Relaxed structures from a DFT study of an O vacancy near the interface of amorphous Al2O3 on β-Ga2O3(-201)

They can include metastable forms and reference structures, such as a clean host or a free molecule. Learned potentials proposed many of the starting structures, and made any amorphous part.

A periodic cell (Al96Ga120O323, charge +1, net moment 1 μB), relaxed in HSE06:
539
Lattice="10.9108 10.5813 0 -10.2616 10.5813 0 0 0 25.3893" pbc="T T T"
Al 0.464 9.934 0.031
Al 0.786 20.521 0.028
Ga -4.62 8.689 0.115
Ga 5.967 8.69 0.115
Ga 3.671 6.663 0.219
Ga 3.996 17.241 0.217
Ga -0.713 2.258 0.353
Ga 1.687 4.239 0.437
Ga -2.428 10.731 0.427
Ga 8.158 10.732 0.425
Ga -0.388 12.836 0.36
Ga 2.008 14.82 0.439
O 3.374 4.858 0.813
O -5.143 6.947 0.768
O 5.443 6.948 0.77
O 3.696 15.438 0.813
O -2.982 9.08 1.022
O 7.605 9.08 1.022
O 0.987 2.671 1.072
O 0.4 5.518 1.068
O -5.824 9.957 1.101
O 4.76 9.956 1.103
O 1.311 13.252 1.075
O -4.055 14.597 1.149
O 0.722 16.101 1.069
O -2.195 6.136 1.167
O -0.669 11.052 1.176
O 9.918 11.052 1.175
O -6.376 12.495 1.233
O 4.205 12.491 1.239
O 6.529 14.599 1.158
O -1.872 16.718 1.169
O 2.608 7.694 1.292
O -0.1 8.496 1.319
O -8.74 10.429 1.317
O 1.844 10.428 1.321
O -3.615 12.018 1.255
O 6.974 12.018 1.26
O 2.935 18.275 1.289
O 0.225 19.077 1.315
O -1.769 3.388 1.419
O -1.443 13.969 1.421
Ga -4.137 5.892 2.01
Ga -3.812 16.475 2.01
Ga -5.925 14.347 2.08
Ga 4.661 14.346 2.08
Ga -1.899 8.032 2.185
Ga -7.372 9.28 2.16
Ga 3.213 9.28 2.164
Ga -8.189 12.186 2.229
Ga 2.397 12.186 2.233
Ga 1.362 17.774 2.248
Ga -1.575 18.612 2.184
Ga 1.037 7.192 2.252
Ga -5.196 11.379 2.412
Ga 5.389 11.378 2.414
Ga -1.21 4.951 2.481
Ga -2.994 13.485 2.474
Ga 7.592 13.485 2.477
Ga -0.886 15.531 2.482
Ga 0.254 10.113 2.631
Ga 0.581 20.693 2.627
O 4.933 5.318 3.111
O -3.475 7.37 3.14
O 7.112 7.369 3.141
O 5.257 15.9 3.11
O 2.758 3.218 3.151
O 3.081 13.799 3.153
O -0.694 6.719 3.264
O -6.947 10.973 3.296
O 3.637 10.971 3.299
O -4.758 13.111 3.333
O 5.827 13.109 3.332
O -0.37 17.299 3.263
O -2.922 4.64 3.361
O 2.073 6.033 3.433
O -6.3 8.191 3.417
O 4.285 8.189 3.42
O 1.48 8.836 3.416
O -1.338 9.46 3.447
O 9.251 9.457 3.444
O -2.6 15.221 3.361
O 2.397 16.614 3.429
O 1.808 19.416 3.41
O 0.62 1.083 3.478
O -4.134 10.261 3.509
O 6.452 10.258 3.507
O 0.941 11.666 3.481
O -0.065 3.932 3.571
O -1.943 12.352 3.603
O 8.646 12.351 3.6
O 0.257 14.513 3.574
Ga 3.783 6.498 3.957
Ga -4.602 8.541 4.011
Ga 5.984 8.54 4.012
Ga 4.108 17.081 3.952
Ga -0.581 2.268 4.146
Ga 1.658 4.36 4.068
Ga 1.981 14.943 4.068
Ga -2.474 10.69 4.16
Ga 8.114 10.688 4.153
Ga -0.26 12.851 4.152
Ga -0.825 6.879 5.137
Ga -0.499 17.457 5.135
Ga -3.02 4.764 5.209
Ga -7.06 11.099 5.154
Ga 3.523 11.098 5.157
Ga -4.877 13.227 5.194
Ga 5.709 13.224 5.192
Ga -2.697 15.345 5.211
Ga 1.385 8.953 5.255
Ga 1.714 19.53 5.25
O -1.316 5.205 5.727
O 0.855 7.277 5.745
O -7.511 9.43 5.747
O -5.361 11.54 5.717
O 5.224 11.537 5.713
O 7.404 13.66 5.749
O -0.994 15.784 5.729
O 1.182 17.855 5.74
O 3.071 9.429 5.752
O -3.184 13.662 5.757
O 1.505 4.483 5.936
O 3.675 6.6 5.867
O -4.715 8.706 5.897
O 5.87 8.701 5.897
O 4.559 14.414 5.949
O 1.826 15.063 5.935
O 4.001 17.182 5.861
O -0.706 2.385 5.996
O -4.165 5.955 5.957
O -1.966 8.051 5.962
O 0.214 10.161 6
O -2.571 10.838 6.003
O 8.018 10.832 5.995
O -8.186 12.288 5.976
O 2.394 12.287 5.977
O -0.388 12.968 6.003
O -6.025 14.416 5.958
O -3.843 16.533 5.964
O -1.642 18.626 5.96
O 0.544 20.738 5.993
Ga 4.104 8.347 6.941
Ga -6.48 8.35 6.938
Ga 5.182 15.961 6.939
Ga 0.511 1.131 6.983
Ga 2.687 3.25 6.977
Ga -0.29 4.141 6.985
Ga 4.858 5.379 6.952
Ga 1.906 6.231 6.959
Ga -3.528 7.488 6.957
Ga 7.059 7.485 6.961
Ga -1.35 9.589 6.993
Ga 9.239 9.583 6.984
Ga -4.327 10.486 6.977
Ga 6.261 10.478 6.97
Ga 0.831 11.715 6.991
Ga -2.154 12.61 7.024
Ga 8.437 12.605 7.01
Ga 3.009 13.831 6.971
Ga 0.029 14.722 6.99
Ga 2.23 16.81 6.955
O 2.855 18.363 7.946
O 0.924 2.902 7.995
O -1.853 3.574 8.004
O 3.109 5.027 7.996
O 0.35 5.662 7.999
O -5.304 7.127 7.975
O 5.278 7.125 7.983
O 2.526 7.784 7.954
O -3.126 9.233 7.997
O 7.462 9.226 7.99
O -5.868 9.895 7.976
O 4.717 9.892 7.97
O -0.948 11.363 8.018
O 9.646 11.357 8.002
O -3.716 12.029 8.014
O 6.873 12.026 7.994
O 1.243 13.484 7.997
O -1.531 14.156 8.021
O 3.434 15.606 7.986
O 0.674 16.241 8.001
O -2.5 6.427 8.223
O -0.316 8.527 8.235
O -8.713 10.646 8.224
O 1.867 10.647 8.23
O -6.534 12.775 8.225
O 4.05 12.772 8.211
O -4.367 14.902 8.232
O 6.22 14.902 8.213
O -2.176 17.003 8.23
O 0.013 19.102 8.225
Ga -3.006 4.76 8.793
Ga -0.805 6.848 8.79
Ga 1.384 8.962 8.774
Ga -7.017 11.088 8.762
Ga 3.569 11.085 8.754
Ga -4.855 13.229 8.805
Ga 5.733 13.225 8.777
Ga -2.683 15.343 8.817
Ga -0.48 17.428 8.792
Ga 1.712 19.54 8.765
Ga -5.405 7.247 9.838
Ga 5.178 7.244 9.849
Ga 0.803 3.036 9.851
Ga 2.99 5.149 9.864
Ga -3.231 9.361 9.855
Ga 7.358 9.35 9.851
Ga -1.062 11.49 9.874
Ga 9.534 11.479 9.855
Ga 1.12 13.622 9.852
Ga 3.315 15.728 9.853
O 0.317 1.353 10.405
O 2.497 3.469 10.415
O 4.677 5.582 10.448
O -3.72 7.685 10.428
O 6.866 7.678 10.429
O -1.548 9.81 10.435
O 9.046 9.799 10.412
O 0.633 11.941 10.42
O 2.82 14.049 10.403
O 5.005 16.165 10.43
O -0.356 4.227 10.632
O -6.564 8.432 10.623
O 4.014 8.427 10.631
O 1.258 9.088 10.64
O 6.2 10.557 10.609
O -7.122 11.216 10.628
O 3.458 11.207 10.617
O 8.377 12.678 10.628
O 5.632 13.343 10.643
O 1.592 19.665 10.627
O -3.103 4.884 10.664
O 1.838 6.333 10.683
O -0.91 6.983 10.661
O -4.378 10.562 10.65
O -2.21 12.681 10.68
O -4.953 13.349 10.677
O -0.034 14.805 10.658
O -2.785 15.461 10.692
O 2.164 16.915 10.661
O -0.59 17.559 10.663
Ga -1.909 3.64 11.639
Ga -5.942 9.977 11.623
Ga 4.651 9.978 11.615
Ga -8.902 10.857 11.62
Ga 1.683 10.852 11.624
Ga 6.819 12.095 11.63
Ga 3.877 12.983 11.641
Ga 2.788 18.45 11.649
Ga 0.264 5.755 11.677
Ga -2.686 6.619 11.695
Ga 2.46 7.873 11.67
Ga -0.495 8.735 11.67
Ga -3.774 12.108 11.674
Ga -6.722 12.993 11.671
Ga -1.589 14.238 11.679
Ga -4.56 15.109 11.733
Ga 6.034 15.101 11.696
Ga 0.592 16.35 11.679
Ga -2.371 17.208 11.719
Ga -0.173 19.313 11.66
O 0.111 10.298 12.641
O -8.271 12.386 12.637
O 2.331 12.382 12.619
O 4.46 14.535 12.648
O 0.449 20.865 12.62
O -4.254 6.06 12.697
O -2.055 8.162 12.666
O -7.708 9.609 12.659
O 2.871 9.611 12.668
O 5.069 11.747 12.701
O -5.522 11.762 12.74
O 7.263 13.87 12.722
O -6.139 14.544 12.677
O -3.942 16.654 12.714
O -1.732 18.753 12.665
O -0.869 2.574 12.83
O -1.46 5.405 12.758
O 0.674 7.551 12.8
O -4.91 8.911 12.85
O 5.684 8.918 12.84
O 7.852 11.023 12.833
O -3.325 13.875 12.789
O 1.636 15.276 12.85
O -1.147 15.99 12.793
O 1.008 18.117 12.775
O 1.289 4.681 12.871
O -2.745 11.038 12.899
O -0.541 13.176 12.874
O 3.791 17.43 12.947
O 3.455 6.854 12.97
Ga 9.548 11.477 13.344
Ga 1.178 13.588 13.333
Ga 0.824 2.993 13.387
Ga -5.42 7.259 13.449
Ga -3.22 9.342 13.384
Ga 7.371 9.352 13.413
Ga -1.038 11.497 13.383
Ga 3.308 15.731 13.444
Ga 2.958 5.157 13.462
Ga 5.157 7.281 13.464
Al -7.808 9.732 14.423
Al 2.778 9.742 14.434
Al -5.618 11.791 14.536
Al 5.012 11.777 14.5
Al 7.225 13.933 14.514
Al -1.428 5.459 14.565
Al 0.539 7.672 14.61
Al -3.361 13.946 14.588
Al -1.118 16.085 14.61
Al 0.873 18.231 14.583
O -6.152 10.14 14.939
O 4.437 10.156 14.937
O 6.635 12.321 14.983
O -2.037 3.858 15.06
O 0.172 6 15.122
O -8.973 10.823 15.145
O 1.616 10.851 15.142
O -3.972 12.323 15.074
O -1.685 14.442 15.145
O 0.522 16.565 15.111
O 2.473 18.822 15.148
O 0.73 2.905 15.216
O 2.129 8.267 15.175
O -1.198 11.65 15.234
O 9.412 11.559 15.182
O 1.155 13.507 15.173
O -4.582 15.104 15.247
O 6.003 15.075 15.198
O 2.868 5.054 15.273
O -2.578 6.627 15.289
O -5.242 7.332 15.306
O 5.331 7.386 15.312
O -3.313 9.423 15.251
O 7.264 9.489 15.255
O 3.89 12.888 15.347
O 3.236 15.634 15.254
O -2.252 17.243 15.34
O -0.643 8.78 15.449
O -6.744 12.891 15.386
O -0.284 19.341 15.391
Al -4.16 6.01 15.897
Al -3.845 16.674 15.93
Al -8.426 12.288 16.019
Al 2.25 12.292 15.975
Al 4.034 3.912 16.117
Al -3.09 11.079 16.078
Al 7.633 11.252 16.113
Al -0.418 13.389 16.113
Al 4.405 14.474 16.102
Al -0.946 2.726 16.205
Al -5.069 8.988 16.169
Al 5.555 9.064 16.166
Al -0.135 10.413 16.22
Al 10.498 10.357 16.163
Al -2.147 8.118 16.351
Al 8.453 8.32 16.433
Al 1.742 15.776 16.438
Al 1.344 5.181 16.453
Al 2.638 18.899 16.948
Al 2.303 8.357 16.982
O -4.669 10.644 17.03
O 0.107 1.375 17.119
O 5.959 10.715 17.05
O 0.425 12.025 17.127
O 8.296 12.836 17.053
O -0.117 4.179 17.179
O -6.656 9.009 17.249
O 8.716 10.205 17.235
O 0.297 14.778 17.161
O 1.472 6.819 17.347
O -3.816 8.072 17.332
O 6.746 8.101 17.344
O 3.927 9.069 17.258
O -1.915 10.466 17.293
O 1.833 17.376 17.347
O 2.617 4.199 17.441
O -3.656 5.241 17.387
O 3.019 14.785 17.42
O 1.012 9.53 17.451
O -7.675 11.589 17.547
O 2.935 11.643 17.54
O -3.404 15.915 17.452
O 1.345 20.038 17.453
O -1.294 7.163 17.699
O -5.214 14.147 17.694
O 5.433 14.094 17.669
O -0.947 17.798 17.7
Al -6.202 10.681 17.907
Al 4.416 10.73 17.914
Al 7.3 13.967 18.084
Al -3.375 14.129 18.106
Al -9.21 11.004 18.294
Al 1.405 11.071 18.287
Al -2.391 5.92 18.379
Al -2.052 16.574 18.359
Al 3.756 4.144 18.747
Al 0.312 7.402 18.712
Al 4.157 14.705 18.73
Al 0.657 18.016 18.695
Al 8.116 11.112 18.824
Al -0.376 4.093 18.913
Al -2.489 11.104 18.902
Al -0.029 14.7 18.887
O -1.789 14.853 18.901
O -2.13 4.237 18.98
Al -3.954 8.258 19.113
Al 6.619 8.28 19.119
O -3.612 12.531 19.053
O 6.949 12.488 19.166
O 0.428 16.335 19.548
O 0.099 5.737 19.563
O 2.09 7.921 19.615
O -5.873 11.026 19.64
O 2.423 18.487 19.627
O 4.136 5.58 19.676
O -3.107 6.797 19.729
O 4.914 8.348 19.712
O -5.664 8.351 19.695
O -3.051 9.618 19.733
O 7.543 9.634 19.712
O 4.684 11.031 19.661
O 4.505 16.153 19.664
O -2.776 17.402 19.731
O 0.779 13.466 19.847
O 0.456 2.869 19.858
O -0.296 8.588 19.919
O 1.47 10.776 19.949
O 9.468 11.264 19.888
O 0.038 19.168 19.927
O -9.099 10.752 19.96
O -1.144 11.275 19.951
O -6.794 13.517 19.998
O 3.802 13.527 19.995
Al 3.591 7.198 20.133
Al 3.933 17.765 20.114
Al -5.051 12.661 20.233
Al 5.538 12.649 20.28
Al 1.923 3.059 20.829
Al 1.225 9.12 20.836
Al -6.168 9.72 20.789
Al 4.414 9.723 20.796
Al 2.254 13.658 20.815
Al -0.068 1.269 20.913
Al -1.523 9.593 20.903
Al 9.056 9.605 20.875
Al 0.261 11.862 20.927
O -4.45 14.309 20.912
Al 1.553 19.684 20.853
O 6.125 14.3 20.97
Al 5.02 5.306 21.33
Al 0.312 5.804 21.315
Al 5.348 15.882 21.345
Al 0.641 16.405 21.299
Al -2.605 6.489 21.41
Al -2.279 17.084 21.406
O 1.656 4.65 21.67
O 1.98 15.245 21.663
O -1.358 5.227 21.842
O -6.492 6.871 21.794
O 4.087 6.866 21.807
O -7.666 9.43 21.759
O 2.91 9.428 21.755
O -1.03 15.816 21.828
O -1.937 8.022 21.933
O 0.021 10.231 21.929
O -4.825 12.06 21.925
O -1.616 18.614 21.93
O 0.333 20.819 21.922
O 1.557 1.818 21.96
O 0.899 7.306 21.998
O 5.722 12.053 21.972
O 1.882 12.416 21.952
O 1.224 17.902 22.001
O -4.185 6.24 22.081
O 6.399 6.239 22.071
O -5.041 9.325 22.074
O 5.539 9.322 22.082
O -1.1 2.205 22.242
O -2.438 10.533 22.34
O 8.141 10.543 22.328
O -0.768 12.789 22.252
O 4.284 4.387 22.729
Al -4.102 10.652 22.746
Al -4.651 13.708 22.735
Al 5.479 7.649 22.826
Al -5.106 7.652 22.823
Al 6.481 10.65 22.752
Al 5.92 13.714 22.764
O 4.602 14.99 22.762
Al -1.708 3.726 22.91
Al -1.374 14.318 22.905
Al 2.65 4.755 23.164
Al -0.998 11.226 23.232
Al 9.582 11.226 23.222
Al 2.961 15.343 23.167
O -3.406 3.69 23.492
O -3.077 14.27 23.471
Al -7.485 9.411 23.552
Al 3.098 9.41 23.551
Al 1.728 1.72 23.684
Al 0.977 7.365 23.73
Al -1.962 8.295 23.682
Al 2.051 12.304 23.678
Al 1.298 17.953 23.733
Al -1.639 18.881 23.677
O -3.672 7.973 23.984
O 6.913 7.969 23.984
O 2.057 3.409 24.146
O -7.214 11.114 24.096
O 3.368 11.114 24.095
O 2.368 13.994 24.145
O 2.201 6.131 24.206
O -0.722 7.04 24.243
O -6.321 8.163 24.179
O 4.263 8.164 24.182
O 2.517 16.718 24.209
O -0.401 17.627 24.241
O 1.525 8.946 24.26
O 1.849 19.534 24.259
O 0.231 1.027 24.362
O -0.848 4.148 24.414
O -1.168 9.726 24.411
O 9.414 9.729 24.406
O 0.558 11.607 24.362
O -4.994 12.988 24.38
O 5.585 12.994 24.406
O -0.528 14.74 24.412
O -4.403 10.498 24.493
O 6.184 10.497 24.501
O -2.004 12.253 24.684
O 8.581 12.252 24.683
Al 4.804 11.549 25.145
Al -5.778 11.551 25.142
Al -3.454 13.452 25.136
Al 7.132 13.451 25.148
Al -1.004 5.658 25.302
Al -0.681 16.246 25.303
